DFT results

LaGdCu2O2Te2 (space group #99) by r2SCAN + spin-orbit coupling -> orbital moment of Gd for c-axis magnetisation 0.021 Bohr magnetons, μ_orb of Gd (spins ∥ [110]) 0.019 Bohr magnetons
Mn2Pd9Au (space group #123) by r2SCAN + spin-orbit coupling -> orbital moment of Mn for c-axis magnetisation 0.013 Bohr magnetons, m_orb(Mn) for M ∥ a 0.013 Bohr magnetons
Ti2Mn (space group #139) by r2SCAN + spin-orbit coupling -> orbital moment of Ti for c-axis magnetisation -0.010 Bohr magnetons, orbital moment of Mn for c-axis magnetisation 0.008 Bohr magnetons, m_orb(Ti) for M ∥ a -0.012 Bohr magnetons, m_orb(Mn) for M ∥ a 0.010 Bohr magnetons
MnAu2Zn5 (space group I4/mmm) by r2SCAN + spin-orbit coupling -> orbital moment of Mn for c-axis magnetisation 0.018 Bohr magnetons, m_orb(Mn) for M ∥ a 0.009 Bohr magnetons, m_orb(Au) for M ∥ a 0.009 Bohr magnetons
MoMnP (space group #189) by r2SCAN + spin-orbit coupling -> orbital moment of Mn for c-axis magnetisation 0.040 Bohr magnetons, μ_orb of Mn (spins ∥ [120]) 0.035 Bohr magnetons
Sc2Fe3Ga4 (space group #69) by r2SCAN + spin-orbit coupling -> μ_orb of Sc (spins ∥ b) -0.007 Bohr magnetons
Mo2Fe (space group #140) by r2SCAN + spin-orbit coupling -> m_orb(Fe) for M ∥ a 0.035 Bohr magnetons
Cs2PbMnF6 (space group #225) by r2SCAN + spin-orbit coupling -> μ_orb of Mn (spins ∥ [1 1 −1]) 0.005 Bohr magnetons, μ_orb of Mn (spins ∥ [1 −1 0]) 0.005 Bohr magnetons
VFeIrGa (space group #216) by r2SCAN + spin-orbit coupling -> orbital moment of Fe for c-axis magnetisation 0.043 Bohr magnetons, orbital moment of Ir for c-axis magnetisation 0.025 Bohr magnetons, m_orb(Fe) for M ∥ a 0.030 Bohr magnetons
Y2CrZnC (space group P4/mmm) by r2SCAN + spin-orbit coupling -> orbital moment of Cr for c-axis magnetisation -0.015 Bohr magnetons
Cr2Rh3 (space group I4/mmm) by r2SCAN + spin-orbit coupling -> μ_orb of Cr (spins ∥ [1 −1 0]) 0.011 Bohr magnetons, orbital moment of Cr for c-axis magnetisation -0.003 Bohr magnetons
Ti4CoNi (space group #123) by r2SCAN + spin-orbit coupling -> orbital moment of Co for c-axis magnetisation 0.040 Bohr magnetons
MnAsSe (space group Pmn21) by r2SCAN + spin-orbit coupling -> μ_orb of Mn (spins ∥ b) 0.021 Bohr magnetons, μ_orb of As (spins ∥ b) 0.010 Bohr magnetons, orbital moment of Mn for c-axis magnetisation 0.017 Bohr magnetons, orbital moment of As for c-axis magnetisation 0.006 Bohr magnetons
half-Heusler copper manganese antimonide by r2SCAN + spin-orbit coupling -> orbital moment of Mn for c-axis magnetisation 0.027 Bohr magnetons, m_orb(Mn) for M ∥ a 0.021 Bohr magnetons, m_orb(Sb) for M ∥ a 0.002 Bohr magnetons
Ca2FeRhSn4 (space group #38) by r2SCAN + spin-orbit coupling -> orbital moment of Fe for c-axis magnetisation 0.083 Bohr magnetons
Cs2RbVF6 (space group #166) by r2SCAN + spin-orbit coupling -> μ_orb of V (spins ∥ [110]) -0.037 Bohr magnetons
MnAuSe2 (space group #72) by r2SCAN + spin-orbit coupling -> orbital moment of Mn for c-axis magnetisation 0.010 Bohr magnetons
BaCrSe2 (space group P4/nmm) by r2SCAN + spin-orbit coupling -> orbital moment of Cr for c-axis magnetisation -0.009 Bohr magnetons, m_orb(Cr) for M ∥ a 0.005 Bohr magnetons
Ti2FeIr2AuAl2 (space group #115) by r2SCAN + spin-orbit coupling -> orbital moment of Fe for c-axis magnetisation 0.021 Bohr magnetons, m_orb(Fe) for M ∥ a 0.024 Bohr magnetons
Mn2Pt9Ag (space group #123) by r2SCAN + spin-orbit coupling -> orbital moment of Mn for c-axis magnetisation 0.025 Bohr magnetons, m_orb(Mn) for M ∥ a 0.026 Bohr magnetons
RaMnN2 (space group #64) by r2SCAN + spin-orbit coupling -> orbital moment of Mn for c-axis magnetisation -0.004 Bohr magnetons
C6H8MnO4S2 (space group #18) by r2SCAN + spin-orbit coupling -> m_orb(Mn) for M ∥ a 0.002 Bohr magnetons, orbital moment of Mn for c-axis magnetisation 0.002 Bohr magnetons
LaCo4 (space group I4/mmm) by r2SCAN + spin-orbit coupling -> orbital moment of La for c-axis magnetisation -0.015 Bohr magnetons
Ca2MnPt3 (space group #166) by r2SCAN + spin-orbit coupling -> orbital moment of Ca for c-axis magnetisation -0.001 Bohr magnetons, orbital moment of Mn for c-axis magnetisation 0.022 Bohr magnetons, m_orb(Ca) for M ∥ a -0.003 Bohr magnetons
MnFeNi4 (space group C2/m) by r2SCAN + spin-orbit coupling -> orbital moment of Mn with magnetisation in the [1 0 0.27] direction 0.016 Bohr magnetons, orbital moment of Fe with magnetisation in the [1 0 0.27] direction 0.054 Bohr magnetons, orbital moment of Mn with magnetisation in the [0.10 0 1] direction 0.014 Bohr magnetons, orbital moment of Fe with magnetisation in the [0.10 0 1] direction 0.045 Bohr magnetons
MnFeZn6 (space group #123) by r2SCAN + spin-orbit coupling -> orbital moment of Mn for c-axis magnetisation 0.012 Bohr magnetons, orbital moment of Fe for c-axis magnetisation 0.052 Bohr magnetons, m_orb(Mn) for M ∥ a 0.010 Bohr magnetons, m_orb(Fe) for M ∥ a 0.057 Bohr magnetons
Co3Rh3Pt2 (space group #47) by r2SCAN + spin-orbit coupling -> m_orb(Pt) for M ∥ a 0.045 Bohr magnetons, orbital moment of Pt for c-axis magnetisation 0.058 Bohr magnetons
Ti5CrFe4 (space group #123) by r2SCAN + spin-orbit coupling -> orbital moment of Cr for c-axis magnetisation -0.009 Bohr magnetons, m_orb(Cr) for M ∥ a -0.009 Bohr magnetons
TaMnGe (space group Pnma) by r2SCAN + spin-orbit coupling -> orbital moment of Ta for c-axis magnetisation -0.027 Bohr magnetons, orbital moment of Mn for c-axis magnetisation 0.064 Bohr magnetons, orbital moment of Ge for c-axis magnetisation -0.001 Bohr magnetons, μ_orb of Ta (spins ∥ b) -0.035 Bohr magnetons, μ_orb of Mn (spins ∥ b) 0.076 Bohr magnetons, μ_orb of Ge (spins ∥ b) -0.002 Bohr magnetons
CrNi4Ru (space group #12) by r2SCAN + spin-orbit coupling -> orbital moment of Cr with magnetisation in the [−0.05 −0.70 1] direction 0.007 Bohr magnetons, orbital moment of Ru with magnetisation in the [−0.05 −0.70 1] direction 0.029 Bohr magnetons, orbital moment of Cr with magnetisation in the [0.83 0.34 1] direction 0.006 Bohr magnetons, orbital moment of Ru with magnetisation in the [0.83 0.34 1] direction 0.020 Bohr magnetons
FePd6Cu (space group P4/mmm) by r2SCAN + spin-orbit coupling -> orbital moment of Fe for c-axis magnetisation 0.069 Bohr magnetons, m_orb(Fe) for M ∥ a 0.061 Bohr magnetons
CsMn(SeO4)2 (space group #12) by r2SCAN + spin-orbit coupling -> μ_orb of Mn (spins ∥ [1 0 −4]) -0.005 Bohr magnetons